{"formula": "rhombohedral perovskite LAO", "measured": "formation enthalpy = -3.7345 eV/atom (perovskite, 298 K)", "xc": "GGA-PBE", "remark": "doubtful: it includes the strain energy of another functional's geometry", "E_f [eV atom⁻¹]": -3.26}
{"formula": "Al8P2Bi3Sb3", "sg": "No. 156", "xc": "DFT-LDA", "remark": "doubtful: it includes the strain energy of another functional's geometry", "E_f [eV atom⁻¹]": -0.11}
{"formula": "Ni3Cu3InBi", "sg": "Pm", "xc": "GGA-PBEsol", "E_f [eV atom⁻¹]": 0.05}
{"formula": "NiFe", "sg": "R-3m", "xc": "GGA-PBEsol", "remark": "doubtful: it includes the strain energy of another functional's geometry", "E_f [eV atom⁻¹]": 0.03}
{"formula": "Sn2FeNiSm", "sg": "No. 119", "xc": "GGA-PBEsol", "E_f [eV atom⁻¹]": -0.29}
{"formula": "Cd2PbS3", "sg": "No. 9", "case": "ordered Cc structure", "xc": "MACE-MPA-0 (machine-learned potential)", "E_f [eV atom⁻¹]": -0.52}
{"formula": "Sn2TlCsCl6", "sg": "No. 123", "xc": "GGA-PBEsol", "E_f [eV atom⁻¹]": -1.22}
{"formula": "HfMgH3", "sg": "No. 63", "xc": "PET-OMAD-S (machine-learned potential)", "E_f [eV atom⁻¹]": -0.24}
{"formula": "NbSi4C5", "sg": "No. 119", "xc": "GGA-PBE", "E_f [eV atom⁻¹]": -0.05}
{"formula": "CrCeAsS", "sg": "No. 129", "xc": "GGA-PBEsol", "E_f [eV atom⁻¹]": -0.96}
{"formula": "PbSi2Ge3", "sg": "No. 21", "xc": "PET-MAD-S 1.6 (machine-learned potential)", "E_f [eV atom⁻¹]": 0.15}
{"formula": "NbBr4 (niobium tetrabromide)", "sg": "No. 12", "xc": "r²SCAN+D3(BJ)", "E_f [eV atom⁻¹]": -1.28}
{"formula": "KLiTa2O6", "sg": "Cmmm", "xc": "TPSS", "remark": "doubtful: it includes the strain energy of another functional's geometry", "E_f [eV atom⁻¹]": -2.61}
{"formula": "HfSrH6", "sg": "No. 166", "xc": "rSCAN", "remark": "doubtful: it includes the strain energy of another functional's geometry", "E_f [eV atom⁻¹]": -0.31}
{"formula": "Sn3Ge5", "sg": "No. 215", "xc": "GGA-PBEsol", "E_f [eV atom⁻¹]": 0.04}
{"formula": "AlBNP", "sg": "No. 25", "xc": "PET-OMat-S (machine-learned potential)", "remark": "doubtful: it includes the strain energy of another functional's geometry", "E_f [eV atom⁻¹]": 0.18}
{"formula": "MnTiLa2O6", "sg": "No. 123", "xc": "GGA-PBE", "E_f [eV atom⁻¹]": -2.91}
{"formula": "Ti2VZrGe2Si6", "sg": "No. 5", "xc": "r²SCAN", "E_f [eV atom⁻¹]": -0.43}
{"formula": "Al2SrB2Se7", "sg": "No. 155", "xc": "PW91", "E_f [eV atom⁻¹]": -0.64}
{"formula": "HfWO2", "sg": "P-6", "xc": "GGA-PBE", "E_f [eV atom⁻¹]": -1.40}
{"formula": "HfNbO4", "sg": "P-4m2", "xc": "GGA-PBE", "E_f [eV atom⁻¹]": -2.87}
{"formula": "NbTaNa2O6", "sg": "No. 225", "xc": "WC", "E_f [eV atom⁻¹]": -2.61}
{"formula": "FeYS3", "sg": "No. 221", "xc": "GGA-PBE", "E_f [eV atom⁻¹]": -0.77}
{"formula": "rutile niobium dioxide", "measured": "formation enthalpy = -797 kJ/mol (rutile type)", "xc": "GGA-PBE", "E_f [eV atom⁻¹]": -2.54}
{"formula": "GeSn6C7", "sg": "No. 160", "xc": "PET-MAD-S 1.6 (machine-learned potential)", "remark": "doubtful: it includes the strain energy of another functional's geometry", "E_f [eV atom⁻¹]": 1.10}
{"formula": "hexagonal diplatinum silicide", "measured": "Pt2Si (I4/mmm): formation enthalpy = -213 kJ/mol (298 K)", "xc": "r²SCAN", "remark": "doubtful: it includes the strain energy of another functional's geometry", "E_f [eV atom⁻¹]": -0.63}
{"formula": "TaZr3Se8", "sg": "No. 10", "xc": "SCAN", "remark": "doubtful: it includes the strain energy of another functional's geometry", "E_f [eV atom⁻¹]": -1.33}
{"formula": "VOTe", "sg": "No. 31", "xc": "GGA-PBEsol", "E_f [eV atom⁻¹]": -1.11}
{"formula": "AgCu2Ti3", "sg": "No. 59", "xc": "MACE-MPA-0 (machine-learned potential)", "E_f [eV atom⁻¹]": -0.08}
{"formula": "Sb3Ga2P4As", "sg": "No. 160", "xc": "DFT-LDA", "remark": "doubtful: it includes the strain energy of another functional's geometry", "E_f [eV atom⁻¹]": 0.15}
{"formula": "Al4AgMn", "sg": "No. 139", "xc": "SevenNet-0 (machine-learned potential)", "E_f [eV atom⁻¹]": -0.06}
{"formula": "gamma-Y2Si2O7", "sg": "P21/c", "xc": "GGA-PBEsol", "E_f [eV atom⁻¹]": -3.34}